Computed values

bare W(110) versus amorphous SiO2 with 4.1 OH per nm², initial uptake of (cyclopentadienyl)tris(dimethylamido)hafnium after the inhibitor (dimethylamino)trimethylsilane (100 Pa; a layer with a one-molecule gap in each cell wherever it stays), precursor at 10 Pa | transition-state theory on rev-vdW-DF2//r2SCAN+rVV10 (no better than guessing on published processes) (remark: this method missed its lab check on sticking probabilities; first steps on ideal surfaces, not a film's selectivity; one patch of a glass that a learned potential made; the slab has a lower form; this approach missed its lab check on selectivity; uptake on SiO2 is rough; uptake on W(110) may be too high) | log10(R_W(110)/R_SiO2) for uptake at 150 °C: 3.1 | log10(R_W(110)/R_SiO2) for uptake at 250 °C: 3.1